- SbGaSe2Te (space group #6), +4.5% [100] uniaxial strain: PBE+D3(BJ) density of states within about 0.2 eV of the Fermi level 0.288 states/eV per atom, energy relative to the unstrained cell 6.709 meV/atom, uniaxial stress, positive in tension 1.821 GPa